DFT results

Crystal  Space group  Functional  Result
Na2U2ZrS6  C2/m, #12  r²SCAN  U 6d PDOS at EF (states/eV/U atom) 0.049; U 5f PDOS at EF (states/eV/U atom) 0.46; Zr 4d PDOS at EF (states/eV/Zr atom) 0.086; S 3p PDOS at EF (states/eV/S atom) 0.025
CaLa3Ru  Pmmm  r²SCAN  Ca 3d PDOS at EF (states/eV/Ca atom) 0.57; La 5d PDOS at EF (states/eV/La atom) 1.10; La 4f PDOS at EF (states/eV/La atom) 0.089; Ru 4d PDOS at EF (states/eV/Ru atom) 0.24